Q: What does r2SCAN+rVV10 give for SiH3(NMe2) adsorbed on amorphous Si3N4 with 4.3 NH2 and 4.3 NH per nm² (non-dissociative adsorption, θ = 0.86 nm⁻²) (remark: one small patch, and a learned potential made the glass; the surface is metastable, as it has a lower form)?
A: The N-H(surf)···N hydrogen bond length (shortest, H···N) is 2.11 angstrom, the maximum change in Si–N bond length upon adsorption is 0.038 angstrom and the maximum change in Si–H bond length upon adsorption is -0.019 angstrom.

Task: estimate the r2SCAN+rVV10 result for CCl₄ adsorbed on the hydroxylated α-Al₂O₃ (0001) surface (15.3 bridging OH nm⁻²) (non-dissociative adsorption, θ = 0.73 nm⁻²).
Answer: smallest H-acceptor separation among surface-donated O-H···Cl hydrogen bonds 2.56 angstrom and maximum change in C–Cl bond length upon adsorption 0.010 angstrom

Task: estimate the r2SCAN+rVV10 result for ClF₃/a-SiO₂ (dried surface, strained exposed Si, 1.4 free OH nm⁻²) (non-dissociative adsorption, θ = 0.69 nm⁻²) (remark: one small patch, and a learned potential made the glass; the surface is metastable, as it has a lower form; at best metastable, as a reacted form is lower in r2SCAN+rVV10).
Answer: smallest H-acceptor separation among surface-donated O-H···F hydrogen bonds 1.84 angstrom and maximum change in Cl–F bond length upon adsorption 0.052 angstrom

Q: What does r2SCAN+rVV10 give for H₂O adsorbed on Si(100)-(2×1) with one NH₂ and one H per dimer, all NH₂ on the same side of the row (non-dissociative adsorption, θ = 0.85 nm⁻²)?
A: The length of the shortest O-H···N H-bond, measured from the adsorbate H atom to the acceptor is 1.90 angstrom and the maximum change in O–H bond length upon adsorption is 0.022 angstrom.

Task: estimate the r2SCAN+rVV10 result for SiH₂I₂ adsorbate on a hydroxylated TiO₂(001) anatase surface with a terminal OH coverage of 4.7 per nm² (non-dissociative adsorption, θ = 0.78 nm⁻²) (remark: the real surface's reconstruction is left out; at best metastable, as a reacted form is lower in r2SCAN+rVV10).
Answer: smallest H-acceptor separation among surface-donated O-H···I hydrogen bonds 2.67 angstrom, maximum change in I–Si bond length upon adsorption 0.017 angstrom and maximum change in Si–H bond length upon adsorption -0.001 angstrom

Q: What does r2SCAN+rVV10 give for HCOOH adsorbed on TiN(111), with a full layer of O in the places of the next N, and H on one O in three (coverage 1.08 per nm², intact) (remark: an idealized termination)?
A: The r_min(H···O), hydrogen bond O–H···O with adsorbate as H donor is 1.53 angstrom, the maximum change in O–H bond length upon adsorption is 0.054 angstrom, the maximum change in C–O bond length upon adsorption is -0.035 angstrom and the maximum change in C–H bond length upon adsorption is 0.000 angstrom.

Task: estimate the r2SCAN+rVV10 result for atomic F adsorbed on 4H-SiC(0001), with one OH on each top Si atom (adsorbate density 1.02 nm^-2) (remark: a self-trapped state could be lower; the gap nearly closes, so it's sensitive to the cell and method; an idealized termination).
Answer: smallest H-acceptor separation among surface-donated O-H···F hydrogen bonds 1.40 angstrom

Q: What does r2SCAN+rVV10 give for Hf(MeCp)2Me(OMe) adsorbed on amorphous HfO2 with 6.7 OH per nm² (non-dissociative adsorption, θ = 0.42 nm⁻²) (remark: one small patch, and a learned potential made the glass)?
A: The O-H(surf)···O hydrogen bond length (shortest, H···O) is 1.71 angstrom, the maximum change in Hf–O bond length upon adsorption is 0.079 angstrom, the maximum change in Hf–C bond length upon adsorption is -0.036 angstrom and the maximum change in C–O bond length upon adsorption is 0.029 angstrom.

Task: estimate the r2SCAN+rVV10 result for HCl adsorbed on Ge(100)-(2×1), with one SH and one H on each dimer, and every SH on the same side of the row (coverage 0.78 per nm², intact).
Answer: length of the shortest Cl-H···S H-bond, measured from the adsorbate H atom to the acceptor 2.11 angstrom and maximum change in Cl–H bond length upon adsorption 0.055 angstrom

Q: What does r2SCAN+rVV10 give for SiMe3Cl adsorbed on Si0.5Ge0.5(100), with OH on each dimer's Si and H on its Ge, on alternate sides of the row (non-dissociative adsorption, θ = 0.82 nm⁻²) (remark: one random arrangement of the alloy)?
A: The smallest H-acceptor separation among surface-donated O-H···Cl hydrogen bonds is 2.24 angstrom and the maximum change in Si–Cl bond length upon adsorption is 0.049 angstrom.

Q: What does r2SCAN+rVV10 give for H2O adsorbed on GaN(10-10), with one OH on each top Ga and one H on each top N (coverage 1.01 per nm², intact)?
A: The r_min(H···O), hydrogen bond O–H···O with adsorbate as H donor is 1.71 angstrom and the maximum change in O–H bond length upon adsorption is 0.029 angstrom.